Calculated properties

SiO2 on strained Si0.75Ge0.25(001), lattice-matched in-plane to Si, Si dangling bond (backed by two Si and one Ge, a model of the Pb1 centre) near the interface, 1.0 Å into the Si0.75Ge0.25 from interface 1, total charge 0, reaction: Si-F → bare Si + F in a nearby bond by HISS (remark: one path at one site in one model; the bonds that change differ from those named; not checked against measurements) -> activation energy of the forward reaction 2.44 eV, reverse barrier 0.36 eV, energy difference between final and initial states, E_f − Ei 2.08 eV
Mo(N(CH3)2)4 adsorbed on Si-terminated tetragonal MoSi2(112) precovered with 6.1 Cl per nm², cell cross-section 1.65 nm^2 by optB88-vdW//rev-vdW-DF2 (remark: the same calculation in rev-vdW-DF2 missed its lab check on clean surfaces; the surface itself rearranges; includes a transfer of charge that depends on the cell, and is probably overstated; an adsorbed state may be short-lived; the search may have missed a lower arrangement of the layer; may include a further rebuilding of the surface; the clean surface was searched harder than the layer; it binds differently on the clean surface) -> ΔE_ads relative to the clean surface (positive = weaker adsorption) 1.09 eV
otherwise H-passivated 3C-SiC(001)-2×1, reaction NH2* → NH* + H* (decomposition of an adsorbed fragment; the group's H moves to a surface Si atom that is bonded to its site) at the two atoms of one dimer (Si-NH2 and bare Si), periodic surface cell, 1.52 nm² by transition-state theory on r2SCAN+rVV10 (remark: this method missed its lab check on barriers; the reference surface relaxed to a lower form) -> base-10 logarithm of the barrier-crossing rate constant in s⁻¹ at 1100 °C 5.3, base-10 logarithm of the barrier-crossing rate constant in s⁻¹ at 1350 °C 6.6, base-10 logarithm of the barrier-crossing rate constant in s⁻¹ at 1600 °C 7.6
HZO (Pc, monoclinic), complex of a hydrogen interstitial defect and a carbon dopant on an oxygen site (H_i–C_O), at an O site coordinated by 1 Hf and 2 Zr (mean distance 2.11 Å), magnetic moment 0 μB in charge state +1 and 1 μB in charge state 0 by HISS (remark: a lower electronic state was found; one charge is never the lowest (negative U); one vibration describes it poorly; the host also self-traps holes; such values missed their lab check) -> emission FWHM at 0 K for hole capture in charge state 0 0.49 eV
heavily doped ZnTe (F-43m) with 1.56% substitution of Zn by Na ([Na] = 2.8×10²⁰ cm⁻³), neutral dopants in a periodic supercell, lattice constants fixed at the undoped r2SCAN+rVV10 values, without SOC by LAK on r2SCAN geometries (remark: not checked against measurements) -> hole Fermi energy (Ev − EF) with the acceptors replaced by host atoms and their holes compensated by jellium 0.102 eV
H in place of one W atom 5.1 Å below the Si-terminated tetragonal WSi2(112) surface, H sits at the side of the vacancy, whose formation is included by BEEF-vdW on rescaled rev-vdW-DF2 geometries (remark: the same calculation in rev-vdW-DF2 missed its lab check on pure metals) -> substitution energy of H for W, H from gaseous ½ H2, W returned to solid W 3.63 eV
amorphous In-Zn-O with In:Zn = 1:2, In atom (with a share of the trapped electrons; neighbours O at 2.10, 2.14 and 2.15 Å; nearest metal Zn at 2.64 Å; 2.72 Å from the defect) at interstitial H (charge -1; as a hydroxyl; nearest metals Zn at 2.2 Å, Zn at 2.4 Å, Zn at 2.5 Å, In at 2.7 Å and In at 2.7 Å) by LAK ΔSCF on r2SCAN geometries (remark: not checked against measurements; a learned potential made the glass; metals trap two of the electrons, and in HSE06 such forms are almost never as stable as charge +1; includes a lasting rearrangement of the glass; without the cell's charged background, about 0.2 eV higher per unit of positive charge) -> In 3d core-level shift (CLS) from the mean In binding energy in the pristine film -0.02 eV
1L-WS2 on polar 1L-CuGaP2Se6, (2×2) on (1×1), polar sheet strained to be commensurate, its out-of-plane polarisation away from the WS2 stacked on its non-Cu side by optB86b-vdW (remark: not checked against measurements; sensitive to the choice of valence shells) -> interlayer binding energy 20.03 meV/Å², interlayer distance between facing atomic planes 3.360 Å
polar orthorhombic (Pca21) Hf0.5Zr0.5O2 with Sc on 12.5% of the cation sites and Mo on 6.25% of the cation sites, stress-free, one quasi-random Hf13Zr13Sc4Mo2O64 cell by HSE06 (remark: not checked against measurements) -> bulk modulus (Voigt–Reuss–Hill average) 154 GPa, shear modulus (Voigt–Reuss–Hill average) 92 GPa
amorphous In-Zn-O with In:Zn = 2:1, O atom (neighbours In at 2.05 Å (which has 5 O), In at 2.13 Å (4 O), In at 2.19 Å (5 O); 3.24 Å from the defect) at an O vacancy (charge 0; the missing O was bonded to 3 In and 1 Zn; nearest metals In at 2.0 Å, In at 2.1 Å, In at 2.5 Å, Zn at 2.8 Å and In at 3.0 Å) by LAK ΔSCF on r2SCAN geometries (remark: not checked against measurements; a learned potential made the glass; it may ionize in a larger cell) -> O 1s core-level shift (CLS) from the mean O binding energy in the pristine film -0.49 eV
α-AlF3(01-12) at its sixfold site, ligand transfer F* + SOCl2 → Cl* + SOFCl, which hands Cl to a top Al atom (originally bonded to 6 F), 1.92 nm² cell by HSE06-D3(BJ)//r2SCAN+rVV10 (remark: r2SCAN+rVV10 missed its lab check on barriers; a lower path may exist; the saddle may be that of another motion) -> Ea from the adsorbed state 1.21 eV, TS energy relative to separated reactants -0.27 eV, reverse barrier from the adsorbed products 0.38 eV, overall barrier including desorption (largest rise from any state to a later one) 1.70 eV
α-alumina (R-3c, rhombohedral), complex of a carbon dopant on an aluminum site and a carbon dopant on an aluminum site (C_Al–C_Al), charge -2, Ci symmetry, local vibrational mode: the 2nd highest of 5, shared by the defect's C and C by RPBE at r2SCAN's lattice (remark: its lab check passed, but had no case like this) -> harmonic vibrational frequency 1462 cm-1
zinc-blende indium phosphide, complex of an indium monovacancy and a tin dopant on an indium site (V_In–Sn_In), most stable configuration of each charge state by DD-r2SCAN -> relaxation volume in charge state -2 with the Fermi level at the valence band maximum -20.9 Å^3, defect relaxation volume in charge state -2 at EF = E_CBM -49.0 Å^3, lowest (most negative or least positive) strain derivative of the formation energy among defect orientations, (001) biaxial tension, charge state -2, Fermi level at the valence band maximum 78 meV/%, maximum dE_f/dε over defect orientations for biaxial tensile strain in the (001) plane, q = -2, EF at the VBM 88 meV/%, strain derivative of the defect formation energy for uniaxial stress along [110] (tensile strain positive), charge state -2, EF at the VBM, minimum over defect orientations 35 meV/%, upper limit over orientations of the formation energy vs. tensile strain slope, uniaxial stress along [110], charge -2, Fermi energy at the valence band edge 44 meV/%
an SnS-type monolayer of SnSiSeTe (Si and Se above, Sn and Te below), in a form with no polar shift, on its own relaxed lattice by r2SCAN+rVV10 (remark: not checked against measurements; the gap closes away from the polar form, so it's sensitive to the k-mesh) -> total energy with respect to the polar structure 365.71 meV per 4-atom cell
amorphous 3:2:1 indium-gallium-zinc oxide, O atom (bonded to 2 In and 2 Zn; 3.38 Å from the defect) at interstitial H (charge -1; as H on metal; nearest metals Ga at 1.6 Å, Ga at 2.9 Å, In at 3.0 Å, Zn at 3.5 Å and Ga at 3.5 Å) by HSE06 on r2SCAN geometries (remark: such values missed their lab check; a learned potential made the glass; usually not the lowest form at this charge) -> ¹⁷O quadrupolar coupling constant C_Q 2.93 MHz
excess Nb atom in non-crystalline W50Si20N30, seeded in the largest open-volume sites and relaxed, site-averaged by RPBE on r2SCAN geometries (remark: the same calculation in r2SCAN missed its lab check; a learned potential made the glass; an estimate, as the glass settled further at some sites; single hops understate the barrier to diffusion) -> solution energy at the saddle point of the lowest-barrier hop, relative to bulk Nb 1.36 eV
amorphous 4:1:1 indium-gallium-zinc oxide, O atom (bonded to 3 In; 3.69 Å from the defect) at an O vacancy with one H 4.1 Å away (charge -1; as H on metal; the missing O was bonded to 3 In and 1 Ga; the metals nearest to the vacant site are In at 1.6 Å, In at 1.7 Å, In at 2.5 Å, In at 3.3 Å and In at 3.4 Å) by r2SCAN (remark: such values missed their lab check; a learned potential made the glass; it may ionize in a larger cell; metals trap two of the electrons, and in HSE06 such forms are almost never as stable as charge +1) -> ¹⁷O quadrupolar coupling constant C_Q 5.77 MHz, EFG asymmetry parameter η 0.43
the aqueous cleavage of the Ta-O bond of TaO(OH)2-OTaO(OH)2 (a cluster model of Ta2O5) by HF2⁻, 3 further explicit waters, etchant at 1 mol/L, an alternative to the lowest path found, a path on which the metal first binds the new group by ωB97M-V/SMD//B3LYP-D4 (remark: this method missed its lab check; the metal has fewer neighbors than in many solids, so may react far more easily than its film; the metal may hold too few waters; ωB97M-V's barriers on metals are below measured ones; forms with a further bridge, which can be much lower, were left out) -> Gibbs free energy barrier at 25 °C (largest rise from the reactants or any preceding minimum) 68.8 kJ/mol
α-gallium nitride, complex of a manganese dopant on a gallium site and an aluminum dopant on a gallium site (Mn_Ga–Al_Ga), charge -1, spin 5/2, about C1 symmetry, nucleus: Ga with 4 N at 1.90 to 1.96 Å, 3.2 Å from the atom with the most spin by PBEsol on HSE06 geometries -> ⁶⁹Ga quadrupole coupling constant -11.8 MHz, Voronoi atomic spin population ρ 0.014 electrons
gas-phase protolysis WH2Cp2 + HBr → WH2CpBr + CpH by ωB97X-D3(BJ) -> length of the newly formed W–Br bond in the first product 2.39 Å, W-Br Mayer BO (bond formed, product 1) 1.11, Hirshfeld charge of W in the first product 0.25 e, H-C distance (new bond, second product) 1.11 Å, Mayer's bond order for the new hydrogen-carbon bond in the second-listed product 0.92
the aqueous oxidation of the Ge-Ge bond of GeH3-GeH3 (a cluster model of germanium) by H2O2 with NH3, 3 further explicit waters, etchant at 1 mol/L, its parts already together, one-step oxidation by ωB97M-V/SMD//B3LYP-D4 (remark: this method missed its lab check; the change with temperature is unreliable; ωB97M-V's barriers for Ge and SiGe are far above those from measured etch rates) -> Gibbs free energy barrier at 80 °C (largest rise from the reactants or any preceding minimum) 156.6 kJ/mol, decadic logarithm of the Eyring–Polanyi rate per bond in s⁻¹ at 80 °C with the pre-formed etchant complex at 1 mol dm⁻³ -10.3
the gas-phase protolysis Ru(Me-amd)2(CO)2 + CH3CH(CH3)OH → Ru(CH3CH(CH3)O)(Me-amd)(CO)2 + HMe-amd, HMe-amd: N,N'-dimethylacetamidine, Me-amd: N,N'-dimethylacetamidinate by PBE0-D3(BJ)//ωB97X-D3(BJ) (ωB97X-V for some structures) (remark: the same calculation in ωB97M-V missed its lab check on transition metals' reaction enthalpies) -> enthalpy change from reactants to products at 298 K 108.3 kJ/mol
porous low-k organosilicate glass (SiCOH) with two methyl groups per three Si atoms (simulated as Si27C18O45H54), reaction Si-CH3 + CH3OH → Si-OCH3 + CH4 of one molecule with one Si-CH3 bond, at the bond with the most stable TS found by rev-vdW-DF2 on r2SCAN+rVV10 geometries (remark: barely checked against measurements; the glass is a bond-switching model; probably about 0.2 eV too low, to judge by coupled cluster on molecules) -> barrier to reaction from the molecule's energetically most favourable state beside the bond 2.01 eV
Ag at the coincidence interface of Cu(111) with Mo(110), one solute atom per 1.11 nm², matched at 10:8 surface cells, rotated by 5.3°, Mo strained by 0.3% and -1.7% by r2SCAN (remark: not checked against measurements; an idealized interface, with no sites tried inside the Mo; the conductor would break within itself first) -> free-surface segregation energy of a solute from a substitutional site in bulk Cu to the Cu fracture surface (negative if bound) -0.60 eV
gaseous Ta(NEt)H3, name: (ethylimido)trihydridotantalum by G0W0@ωB97X-D3(BJ)//ωB97X-D3(BJ) (remark: not checked against measurements) -> binding energy of occupied level 1 counted down from the HOMO, degenerate levels counted once 10.0 eV, binding energy of occupied level 2 counted down from the HOMO, degenerate levels counted once 11.1 eV, binding energy of occupied level 3 counted down from the HOMO, degenerate levels counted once 12.3 eV, binding energy of occupied level 4 counted down from the HOMO, degenerate levels counted once 13.3 eV, binding energy of occupied level 5 counted down from the HOMO, degenerate levels counted once 13.3 eV, binding energy of occupied level 6 counted down from the HOMO, degenerate levels counted once 13.9 eV
bare Ta(110) substrate, ordered monolayer of the phosphonic acid C11H25O4P (R-PO(OH)2 → RPO3H* + ½ H2, R = 11-hydroxyundecyl), 2-molecule cell, 5.21 molecules/nm² by rev-vdW-DF2 (remark: this kind of calculation missed its lab check) -> monolayer height, measured from the uncoated surface's highest atom to the molecules' highest atom with H omitted 17.3 Å
α-quartz silica, complex of a sulfur dopant on an oxygen site and a gallium dopant on a silicon site (S_O–Ga_Si), most stable configuration of each charge state by HSE06 (remark: depends on the cell's size; not checked against measurements) -> variation in defect formation energy with Fermi level at the top of the valence band, charge state +1, isotropic volume change of -1.5% -45 meV, variation in defect formation energy with Fermi level at the top of the valence band, charge state +1, isotropic volume change of +1.5% 68 meV, formation enthalpy change of the defect in charge state +1 with -2% equibiaxial strain in the (001) plane, Fermi energy at the valence-band edge 14 meV, formation enthalpy change of the defect in charge state +1 with +2% equibiaxial strain in the (001) plane, Fermi energy at the valence-band edge 124 meV, strain-induced shift in formation energy for the lowest-energy defect orientation, uniaxial stress along [100], -1% strain, q = +1, EF = E_VBM -40 meV, strain-induced shift in formation energy for the lowest-energy defect orientation, uniaxial stress along [100], +1% strain, q = +1, EF = E_VBM -34 meV
zinc-blende boron nitride, boron on the nitrogen site (B_N), spin state with total moment 2 μB for defect charge 0 and 1 μB for defect charge -1 by HSE06 (remark: the spin is unsure; such values missed their lab check) -> structural relaxation energy of the q = 0 state from the atomic positions of the q = -1 state 0.74 eV, Huang–Rhys S of the final charge state 0 after a vertical transition at the geometry of charge state -1 6.5, effective mode energy in charge state 0, one-dimensional 0/-1 configuration coordinate 105 meV, structural relaxation energy of the q = -1 state from the atomic positions of the q = 0 state 0.79 eV, Huang–Rhys S of the final charge state -1 after a vertical transition at the geometry of charge state 0 6.4, effective mode energy in charge state -1, one-dimensional 0/-1 configuration coordinate 116 meV
baddeleyite (zirconia), molybdenum dopant on a zirconium site (Mo_Zr), charge +1, spin 1/2, about C1 symmetry, nucleus: Zr with 7 O at 2.03 to 2.28 Å, 3.32 Å from the atom with the most spin by HSE06 (remark: hardly checked against measurements for such a metal; the isotropic part is numerically unsure by about 3 MHz; the isotropic part lacks core polarization) -> isotropic hyperfine parameter a for zirconium-91 -5.30 MHz
non-crystalline HfF4, ligand transfer F* + Zn(CH3)2 → CH3* + ZnF(CH3), which hands CH3 to a top Hf atom (originally bonded to 6 F), 1.39 nm^2 surface supercell by r2SCAN+rVV10 (remark: not checked against measurements; one site of one small amorphous model) -> energy of adsorption before the reaction step (negative if bound) -0.71 eV, ΔEr from isolated reactants to desorbed products 1.21 eV, reaction energy with products still adsorbed, relative to the separated reactants -0.71 eV, desorption energy of the gaseous reaction product 1.92 eV
first intermediate on the H3O⁺ acid-hydrolysis route for aqueous cleavage of the Ge–O bond of Ge(OGeH3)2(OH)–OGeH3 (cluster model of GeO2), 3 further explicit waters, etchant at 1 mol/L, associative path; at this point: adduct by ωB97M-V/SMD//B3LYP-D4 -> Ge-O Wiberg bond order (bond to the leaving group) 0.44, q_IAO(central Ge) 1.72 e, partial charge on the leaving oxygen from intrinsic atomic orbital analysis -0.77 e
reaction SiH3CH3* → CH3* + SiH3* on Si-terminated MnP-type RhSi(011) (axes b < a < c) precovered with 4.4 CH2CHCH2 per nm², cell cross-section 1.58 nm^2 by rev-vdW-DF2 (remark: this method missed its lab check on clean surfaces' barriers; the layer rearranges into a higher form than its reference, and a lower one may exist; the barrier may be too high, as the path starts above the reactants' lowest state) -> Ea of the reverse step, with the products adsorbed apart as the reference 4.36 eV